| formula | system | functional | remark | result |
|---|---|---|---|---|
| methylated amorphous SiO2 (a model of SiOCH), with 2.8 Si-CH3 and 1.4 OH per nm² | reaction O-H* + AlCl3 → O-AlCl2* + HCl, 1.45 nm² cell, gas at 10 Pa | transition-state theory on r2SCAN+rVV10 | not checked against measurements; one patch of a glass that a learned potential made; the slab may have a lower form | Arrhenius activation energy of desorption of the gaseous product (250 °C) 0.46 eV; log10 of the prefactor of desorption of the gaseous product in s⁻¹ (250 °C) 15.6; log10 of the rate constant of desorption of the gaseous product in s⁻¹ (250 °C) 11.2 |
| amorphous Al2O3 surface bearing 7.2 OH groups per nm² | reaction OH* + BuCCH → C6H9* + H2O (BuCCH = 1-hexyne), supercell area 1.11 nm², p_gas = 10 Pa | transition-state theory on r2SCAN+rVV10 | not checked against measurements; one patch of a glass that a learned potential made; the slab has a lower form | Arrhenius activation energy of desorption of the gaseous product (250 °C) 1.07 eV; log10 of the prefactor of desorption of the gaseous product in s⁻¹ (250 °C) 16.7; log10 of the rate constant of desorption of the gaseous product in s⁻¹ (250 °C) 6.5 |
| amorphous HfO2 surface bearing 6.7 OH groups per nm² | reaction O-H* + Ru(EtCp)2 → O-Ru(EtCp)* + EtCpH (Ru(EtCp)2 = bis(ethylcyclopentadienyl)ruthenium), supercell area 1.19 nm², p_gas = 10 Pa | transition-state theory on rev-vdW-DF2//r2SCAN+rVV10 | not checked against measurements; one patch of a glass that a learned potential made | Arrhenius activation energy of desorption of the gaseous product (250 °C) 1.20 eV; log10 of the rate constant of desorption of the gaseous product in s⁻¹ (250 °C) 7.1 |
| amorphous Si3N4 with surface densities of 4.3 NH2 and 4.3 NH per nm² | reaction [C2H2N3]* + HfCl4 → Cl* + [C2H2N3]HfCl3 at a full inhibitor layer of 1,2,4-triazole (bound by triazole + NH2* → C2H2N3* + NH3; 3.4 per nm²), less one molecule per cell,, supercell area 1.16 nm², p_gas = 10 Pa | transition-state theory on r2SCAN+rVV10 | not checked against measurements; its edge-sharing tetrahedra may be unusually reactive; one patch of a glass that a learned potential made; the slab has a lower form; with estimated vibrations | Arrhenius activation energy of desorption of the gaseous product (250 °C) 0.79 eV; log10 of the prefactor of desorption of the gaseous product in s⁻¹ (250 °C) 18.0; log10 of the rate constant of desorption of the gaseous product in s⁻¹ (250 °C) 10.4 |
| amorphous TiO2 surface bearing 4.1 OH groups per nm² | reaction C5H7O2* + H* → Hacac at a full inhibitor layer of acetylacetone (enol) (bound by Hacac + OH* → C5H7O2* + H2O; 2.0 per nm²), A = 1.46 nm² per cell | transition-state theory on optB88-vdW//r2SCAN+rVV10 | r2SCAN+rVV10 missed its lab check on layers' densities and losses; one patch of a glass that a learned potential made | Arrhenius activation energy of desorption of the gaseous product (250 °C) 1.49 eV; log10 of the rate constant of desorption of the gaseous product in s⁻¹ (250 °C) 3.7 |
| pristine (100) surface of TiN | reaction [C4H3S]* + Ru(tmm)(CO)3 → [C4H3S]Ru(tmm)(CO)2* + CO (Ru(tmm)(CO)3 = tricarbonyl(trimethylenemethane)ruthenium) at a full inhibitor layer of thiophene (bound by thiophene → C4H3S* + ½ H2; 3.9 per nm²), less one molecule per cell,, supercell area 1.78 nm², p_gas = 10 Pa | transition-state theory on r2SCAN+rVV10 | not checked against measurements; other bonds change too; with estimated vibrations | Arrhenius activation energy of desorption of the gaseous product (250 °C) 0.45 eV; log10 of the prefactor of desorption of the gaseous product in s⁻¹ (250 °C) 13.9; log10 of the rate constant of desorption of the gaseous product in s⁻¹ (250 °C) 9.6 |